Calculated properties

LiCrPBr in P3m1, +3% biaxial strain in the (0001) plane by GGA-PBEsol (remark: doubtful) → longest Li–neighbour distance in the first coordination sphere 2.783 angstrom
β-AsLiO5V, +0.75% uniaxial strain parallel to [100] by GGA-PBE → longest Li–neighbour distance in the first coordination sphere 2.253 angstrom, average transverse strain -0.184 %
Li2NbO6Ta in Amm2, #38, (100) biaxial strain, ε = +3% by GGA-PBE → longest Li–neighbour distance in the first coordination sphere 2.152 angstrom, perpendicular strain ε⊥ along the (100) normal -1.377 %
beta-lithium phosphate by GGA-PBE → longest Li–neighbour distance in the first coordination sphere 2.037 angstrom